- Cu$_{3}$Au$_{3}$As$_{2}$ (Fmmm): r2SCAN mean distance from Au to its 2 nearest neighbours 2.446 Å
- BaAgAuSiSe4 (C2): HSE06 mean distance from Au to its 2 nearest neighbours 2.459 Å, mean distance from Ag to its 2 nearest neighbours 2.566 Å
- Na$_{2}$LiAgAu$_{2}$C$_{6}$ (C2): r2SCAN (remark: doubtful: two programs disagree under PBEsol) mean distance from Au to its 2 nearest neighbours 1.980 Å
- Rb2CuAuC4 (Pmmm): HSE06 mean distance from Au to its 2 nearest neighbours 1.971 Å